Simulation summary

Task: estimate the r2SCAN+rVV10 result for the reaction SiCl4(g) + H* → SiCl3* + HCl(g) (exchange with a surface group; the two bonds swap partners) at a surface Si atom on H-terminated Si(110) (1.25 nm² simulation cell).
Answer: zero-point energy correction to the activation energy from the adsorbed state -0.09 eV, ΔE_ZPE of the TS with respect to the separated reactants -0.08 eV, ZPE contribution to the adsorption energy of the precursor state before reaction 0.01 eV and change in the reaction energy on including ZPE, for separated reactants going to separated products -0.04 eV

Q: What does r2SCAN+rVV10 give for the reaction O-H* + MgCp2 → O-Mg(C5H5)* + CpH (first ligand exchange) on α-cristobalite SiO2(101) with 4.9 single silanols per nm² (1.63 nm² cell)?
A: The zero-point energy correction to the activation energy from the adsorbed state is -0.11 eV, the ΔE_ZPE of the TS with respect to the separated reactants is -0.12 eV, the ZPE contribution to the adsorption energy of the precursor state before reaction is -0.01 eV and the change in the reaction energy on including ZPE, for separated reactants going to separated products is -0.03 eV.

Q: What does r2SCAN+rVV10 give for the etch step (*Ge)(*GeH)2GeH + HCl(g) → (*Ge)(*GeH)2GeCl + H2(g) (HCl replacing H) on Ge(110), with one H on each top Ge atom (1.36 nm² cell)?
A: The ZPE correction to the activation energy from the adsorbed state is -0.03 eV, the ΔE_ZPE of the transition state vs. separated reactants is -0.01 eV, the zero-point contribution to the adsorption energy of the reactant is 0.02 eV and the ZPVE term in ΔE_r (sep. reactants → sep. products) is -0.08 eV.

Q: What does r2SCAN+rVV10 give for the etch step (*N)2(*NH)Zr(NH2) + HF(g) → (*N)2(*NH)ZrF + NH3(g) (HF replacing NH2; Zr in place of the reacting Si atom; the site also has a dative bond to *NH) on β-Si3N4(0001) with 6.0 × 10¹⁴ NH2/cm² and 6.0 × 10¹⁴ NH/cm² (lateral cell size: 1.50 nm²) (remark: the saddle covers only a later part of the step; the saddle may be that of another motion)?
A: The zero-point correction to the activation barrier (from the start of the path) is -0.03 eV and the ΔE_ZPE of the transition state vs. separated reactants is 0.15 eV.

Q: What does r2SCAN+rVV10 give for the reaction SiHCl3(g) → SiHCl2* + Cl* (dissociative adsorption; SiHCl2 goes to the Ge atom and Cl to the Si atom) at two neighbouring rebonded atoms at a step's foot (bare Si and bare Ge) on otherwise H-covered Si(001)-2×1 with rebonded SB steps (4.73 nm² cell)?
A: The zero-point energy correction to the activation energy from the adsorbed state is -0.02 eV, the ΔE_ZPE of the TS with respect to the separated reactants is -0.02 eV, the ZPE contribution to the adsorption energy of the precursor state before reaction is 0.00 eV and the zero-point correction to ΔE_rxn, from the separated reactants to the product is 0.02 eV.

Q: What does r2SCAN+rVV10 give for the ligand transfer Cl* + H(Me2amd) → Me2amd* + HCl (Me2amd = N,N'-dimethylacetamidinate), which hands Me2amd to a top Cu atom (originally bonded to 3 Cl) on CuCl(110) surface (in-plane supercell area: 1.60 nm2) (remark: the whole slab distorted, so it may not be the real surface)?
A: The zero-point correction to the activation barrier from the adsorbed state is -0.14 eV, the ZPVE correction to the saddle-point energy relative to isolated reactants is -0.12 eV and the zero-point energy contribution to the adsorption energy prior to reaction is 0.01 eV.

Task: estimate the r2SCAN+rVV10 result for the reaction Ta(NMe2)5 → Ta(NMe2)4* + NMe2* (dissociative adsorption) on bare Ru(0001) facet (1.01 nm² simulation cell) (remark: crowded by its periodic images).
Answer: zero-point energy correction to the activation energy from the adsorbed state -0.03 eV and ΔE_ZPE of the TS with respect to the separated reactants -0.08 eV

Task: estimate the r2SCAN+rVV10 result for the etch step *WF + *F → WF2(g) (the W is an adatom, and takes F from the terrace) on W(110) with 3.5 F/nm² on the terrace (in-plane supercell area: 1.13 nm2).
Answer: ZPVE correction to the reaction barrier -0.01 eV

Q: What does r2SCAN+rVV10 give for the reaction GeH4(g) → GeH3* + H* (dissociative adsorption; GeH3 goes to the C atom and H to the Si atom) at an atom of a step's edge and a top atom bonded to it (bare Si and bare C) on otherwise H-covered 4H-SiC(000-1) with bilayer steps (2.62 nm² cell)?
A: The zero-point energy correction to the activation energy from the adsorbed state is 0.00 eV, the ΔE_ZPE of the TS with respect to the separated reactants is 0.04 eV, the ZPE contribution to the adsorption energy of the precursor state before reaction is 0.04 eV and the zero-point correction to ΔE_rxn, from the separated reactants to the product is 0.10 eV.

Task: estimate the r2SCAN+rVV10 result for the ligand transfer F* + AlCl(CH3)2 → CH3* + AlFCl(CH3), which hands CH3 to a top Zr atom (originally bonded to 6 F) on (100) face of β-ZrF4 (in-plane supercell area: 1.54 nm2).
Answer: zero-point correction to the activation barrier from the adsorbed state -0.02 eV, ZPVE correction to the saddle-point energy relative to isolated reactants 0.04 eV, zero-point energy contribution to the adsorption energy prior to reaction 0.06 eV and zero-point correction to ΔE_r, non-interacting reactants to non-interacting products -0.02 eV

Q: What does r2SCAN+rVV10 give for the ligand transfer F* + SiCl2(CH3)2 → Cl* + SiFCl(CH3)2, which hands Cl to the added Hf atom (originally bonded to 6 F) on HfF4(100) plus one HfF4 unit (in-plane supercell area: 1.52 nm2)?
A: The zero-point correction to the activation barrier from the adsorbed state is 0.00 eV, the ZPVE correction to the saddle-point energy relative to isolated reactants is 0.04 eV, the zero-point energy contribution to the adsorption energy prior to reaction is 0.03 eV and the zero-point correction to ΔE_r, non-interacting reactants to non-interacting products is 0.01 eV.